DFT results

Compound; Space group; Functional; Remark; Highest zone-center phonon [cm-1]
monoclinic Ge1 Si1 W1; Cm; PET-OMat-S (machine-learned potential); without LO-TO splitting; 376
monoclinic N6 Ti5 V1; C2/m; PET-OMat-S (machine-learned potential); without LO-TO splitting; 602
orthorhombic B2 Nb1 Ta1; Amm2; PET-OMAD-S (machine-learned potential); without LO-TO splitting; 597
orthorhombic Cr2 Si6 W1; C222; MACE-MPA-0 (machine-learned potential); without LO-TO splitting; 428
Ru2CoPtAl4; P4/mmm; PBEsol; without LO-TO splitting; 405
CoPdSi2; P21; PET-OMat-S (machine-learned potential); without LO-TO splitting; 352
monoclinic As1 Ni2 P1; C2/m; PBEsol; without LO-TO splitting; 361
rhombohedral In1 O4 Sc1 Zn1; R3m; MACE-MPA-0 (machine-learned potential); without LO-TO splitting; 561
SrGa2Al2; Imm2; PET-OMAD-S (machine-learned potential); without LO-TO splitting; 318
Ca4AsSbO; I4mm; SevenNet-0+D3(BJ) (machine-learned potential); without LO-TO splitting; 318
trigonal C3 Nb1 Ta2; P-3m1; PBEsol; without LO-TO splitting; 669
orthorhombic C1 N2 Ta2 W1; Amm2; PBE; without LO-TO splitting; 739
trigonal Co2 Ni1 Si4 Ti2; P3m1; SevenNet-l3i5 (machine-learned potential); without LO-TO splitting; 399
TaNbN2; P-6m2; PET-OMat-S (machine-learned potential); without LO-TO splitting; 635
Pb5SeTe4; C2/m; PET-MAD-S 1.6 (machine-learned potential); without LO-TO splitting; 109
CdSnSb2; R3m; PBEsol; without LO-TO splitting; 181
rhombohedral Ga1 In1 Se2; R3m; PET-OMAD-S+D3(BJ) (machine-learned potential); without LO-TO splitting; 269
tetragonal N2 Ta1 Ti2 W1; P4mm; PET-MAD-S 1.6 (machine-learned potential); without LO-TO splitting; 556
tetragonal Ag1 Al2 Ni1 Ru1; I4mm; PET-OMat-S (machine-learned potential); without LO-TO splitting; 335
monoclinic Al6 Hf1 Nb1; C2/m; PBE; without LO-TO splitting; 338
monoclinic Bi1 Sb3 Se2 Te4; Cm; PET-OMat-S+D3(BJ) (machine-learned potential); without LO-TO splitting; 175
Al4GeO8; C2/m; SevenNet-0 (machine-learned potential); without LO-TO splitting; 842
Ti2NCl; P-6m2; PET-OMAD-S (machine-learned potential); without LO-TO splitting; 484
trigonal In2 P1 Sb1; P3m1; PBE; without LO-TO splitting; 280
trigonal Al1 Ga1 N1 P1; P3m1; PBEsol; without LO-TO splitting; 682
orthorhombic Ge1 Ni2 Si1; Pmn21; PBEsol; without LO-TO splitting; 396
rhombohedral As1 Ce2 N1; R-3m; PET-OMat-S (machine-learned potential); without LO-TO splitting; 264
tetragonal Lu1 O8 V2 Y1; I-4m2; PBE; without LO-TO splitting; 884
TaNbGa6; C2/m; PET-OMAD-S (machine-learned potential); without LO-TO splitting; 229
monoclinic Ge5 Si1 Ta3; C2; PET-OMat-S (machine-learned potential); without LO-TO splitting; 343
tetragonal Cl1 Cs1 I1 Tl1; P4mm; PET-OMat-S (machine-learned potential); without LO-TO splitting; 115
tetragonal Ag1 Al2 Co1; P4/mmm; PET-OMat-S (machine-learned potential); without LO-TO splitting; 352